Computed values

Crystal; Symmetry; Theory; Result; lab value
Tl2ReO6; P42/mnm; r²SCAN; "mass density 9.51 g/cm3; energy above the convex hull of competing phases 174 meV atom⁻¹; atomisation energy per atom 4.35 eV atom⁻¹; N(E_F) 0.07 per eV per atom"; -
antifluorite Na2Te; -; r²SCAN+rVV10; "mass density 3.04 g/cm3; atomisation energy per atom 2.69 eV atom⁻¹"; density 2.9 g/cm³, cohesive energy 2.52 eV per atom (heats of formation)
Y2MnOs3; P63/mmc; r²SCAN; "mass density 12.44 g/cm3; energy above the convex hull of competing phases -18 meV atom⁻¹; atomisation energy per atom 6.30 eV atom⁻¹; N(E_F) 0.79 per eV per atom"; -
MnCo3NiAl5; R3m; r²SCAN; "mass density 5.85 g/cm3; energy above the convex hull of competing phases 41 meV atom⁻¹; atomisation energy per atom 4.49 eV atom⁻¹; N(E_F) 0.26 per eV per atom"; -
Rb2Mg5B4N8; C2/c; r²SCAN; "mass density 2.46 g/cm3; energy above the convex hull of competing phases 19 meV atom⁻¹; atomisation energy per atom 4.83 eV atom⁻¹"; -
Pb26BeS27; R3m; r²SCAN; "mass density 7.23 g/cm3; energy above the convex hull of competing phases 21 meV atom⁻¹; atomisation energy per atom 3.56 eV atom⁻¹"; -
La2Y7HgN9; P4/mmm; r²SCAN; "mass density 6.49 g/cm3; atomisation energy per atom 5.95 eV atom⁻¹; N(E_F) 0.14 per eV per atom"; -
Nb11WB12; Amm2; r²SCAN; "mass density 8.17 g/cm3; energy above the convex hull of competing phases -3 meV atom⁻¹; atomisation energy per atom 7.17 eV atom⁻¹; N(E_F) 0.27 per eV per atom"; -
Sm2ScSi2; P4/mbm; r²SCAN; "mass density 5.72 g/cm3; energy above the convex hull of competing phases -20 meV atom⁻¹; N(E_F) 0.53 per eV per atom"; -
K5Ba3Bi4Zr4O24; P-43m; r²SCAN; "mass density 6.23 g/cm3; energy above the convex hull of competing phases 7 meV atom⁻¹; atomisation energy per atom 5.10 eV atom⁻¹; N(E_F) 0.37 per eV per atom"; -
SiSe; C2/m; r²SCAN+rVV10; "mass density 3.39 g/cm3; atomisation energy per atom 4.04 eV atom⁻¹; N(E_F) 0.032 per eV per atom"; -
TlCo3S5; P21/m; r²SCAN+rVV10; "mass density 6.04 g/cm3; energy above the convex hull of competing phases 20 meV atom⁻¹; atomisation energy per atom 4.14 eV atom⁻¹"; -
Mg3ZnO4; Pmn21; r²SCAN; "mass density 3.56 g/cm3; energy above the convex hull of competing phases 82 meV atom⁻¹; atomisation energy per atom 4.80 eV atom⁻¹"; -
Rb2Te3; Immm; LDA; "mass density 5.05 g/cm3; energy above the convex hull of competing phases -37 meV atom⁻¹"; -
NaLiB12C2; Imma; r²SCAN; "mass density 2.63 g/cm3; energy above the convex hull of competing phases 3 meV atom⁻¹; atomisation energy per atom 5.99 eV atom⁻¹"; -
NaZr2B5; R-3m; r²SCAN+rVV10; "mass density 4.60 g/cm3; energy above the convex hull of competing phases 73 meV atom⁻¹; atomisation energy per atom 6.33 eV atom⁻¹; N(E_F) 0.17 per eV per atom"; -
Cu3Au-type TiPt3; -; r²SCAN; "mass density 17.44 g/cm3; energy above the convex hull of competing phases -63 meV atom⁻¹; atomisation energy per atom 6.35 eV atom⁻¹; N(E_F) 0.25 per eV per atom"; -
LiFeVO4; Cmcm; r²SCAN+U; "mass density 3.83 g/cm3; energy above the convex hull of competing phases 12 meV atom⁻¹"; -
Gd3Sb5O12; I-43m; r²SCAN; "mass density 6.55 g/cm3; energy above the convex hull of competing phases -43 meV atom⁻¹; atomisation energy per atom 5.31 eV atom⁻¹"; -
Gd6AcSc7O14; R-3; r²SCAN; "mass density 5.67 g/cm3; energy above the convex hull of competing phases 122 meV atom⁻¹; atomisation energy per atom 6.48 eV atom⁻¹"; -
Mg2NiIr5B2; P4/mbm; r²SCAN; "mass density 14.33 g/cm3; energy above the convex hull of competing phases -22 meV atom⁻¹; atomisation energy per atom 6.04 eV atom⁻¹; N(E_F) 0.37 per eV per atom"; -
Cs2Ag2TiTe4; P42/mcm; r²SCAN+rVV10; "mass density 5.46 g/cm3; energy above the convex hull of competing phases -51 meV atom⁻¹; atomisation energy per atom 3.40 eV atom⁻¹"; -
La2Au5Ge3; Ibam; r²SCAN; "mass density 11.55 g/cm3; energy above the convex hull of competing phases 6 meV atom⁻¹; atomisation energy per atom 4.30 eV atom⁻¹; N(E_F) 0.40 per eV per atom"; -
CaPoO3; R3c; r²SCAN; "mass density 6.37 g/cm3; energy above the convex hull of competing phases 21 meV atom⁻¹; atomisation energy per atom 4.54 eV atom⁻¹"; -
rhombohedral As2Te3; -; rev-vdW-DF2; "mass density 6.26 g/cm3; energy above the convex hull of competing phases -5 meV atom⁻¹"; As2Te3 (C2/m): density 6 g/cm³ (300 K)
Cu6SnO8; Fm-3m; r²SCAN+U; "mass density 5.41 g/cm3; energy above the convex hull of competing phases 57 meV atom⁻¹"; -
BaBiTe2F; P21/m; vdW-DF3-opt2; "mass density 6.50 g/cm3; energy above the convex hull of competing phases 51 meV atom⁻¹"; -
Ag2CdSiS4; Pc; r²SCAN; "mass density 4.51 g/cm3; energy above the convex hull of competing phases -16 meV atom⁻¹; atomisation energy per atom 3.49 eV atom⁻¹"; -
Mg2HgAl2Se6; C2; r²SCAN; "mass density 4.46 g/cm3; atomisation energy per atom 3.43 eV atom⁻¹"; -
Ba7Si21N32; Pm; r²SCAN; "mass density 4.42 g/cm3; energy above the convex hull of competing phases 43 meV atom⁻¹; atomisation energy per atom 5.74 eV atom⁻¹"; -
WMo2B2; Pmmn; r²SCAN; "mass density 11.54 g/cm3; energy above the convex hull of competing phases 25 meV atom⁻¹; atomisation energy per atom 6.70 eV atom⁻¹; N(E_F) 0.40 per eV per atom"; -
Ir2FeAl; Fm-3m; r²SCAN; "mass density 14.34 g/cm3; energy above the convex hull of competing phases 20 meV atom⁻¹; atomisation energy per atom 6.24 eV atom⁻¹; N(E_F) 0.50 per eV per atom"; -